First-principles data

monoclinic SrCa$_{3}$Zn in Cm, no. 8 / r²SCAN / elastic constant (C11): 30.3 GPa / elastic constant (C12): 13.8 GPa / elastic constant (C13): 14.0 GPa / elastic constant (C22): 31.6 GPa / elastic constant (C23): 13.8 GPa / elastic constant (C33): 28.7 GPa